Simulation summary

| compound | symmetry | system | theory | remark | result |
|---|---|---|---|---|---|
| NaCuO | I4/mmm | -1.5% uniaxial strain along [100] | CHGNet 0.3.0+D3(BJ) (machine-learned potential) | - | elastic strain energy 0.475 meV per atom; σ_uniaxial (tensile > 0) -0.688 GPa |
| CdFe2O4 | I4_1/amd, No. 141 | (001) plane strained biaxially by +1% | MACE-MPA-0 (machine-learned potential) | doubtful | elastic strain energy 1.184 meV per atom; direction-averaged in-plane stress σip (positive for tension) 1.529 GPa |
| ordered Mg0.4Cd0.2Zn0.4Te | Imm2, No. 44 | (010) plane strained biaxially by +0.75% | DFT (r2SCAN) | - | elastic strain energy 0.863 meV per atom; direction-averaged in-plane stress σip (positive for tension) 0.573 GPa |
| CuAu-ordered Ga0.5Al0.5As | - | (001) plane strained biaxially by -1% | PET-OMAD-S (machine-learned potential) | - | elastic strain energy 1.412 meV per atom; direction-averaged in-plane stress σip (positive for tension) -1.001 GPa |